First-principles data

| compound | system | theory | remark | core-level Hf 4f7/2 binding-energy shift (relative to Hf bonded to 4 O in gaseous Hf(OiPr)4) [eV] |
|---|---|---|---|---|
| hydroxylated monoclinic HfO2 (-111) facet with 2.3 terminal OH and 2.3 μ-OH groups per nm² | Hf atom (in C9H21HfO3; bonded to 3 O, and to 2 O of the surface) of the adsorbed product of the step O-H* + Hf(OiPr)4 → O-Hf(OiPr)3* + iPrOH, coverage 0.76 per nm² | HSE06 ΔSCF on r2SCAN+rVV10 geometries | not checked against measurements; the product may have lower forms; less sure for a transition metal in a compound | 0.03 |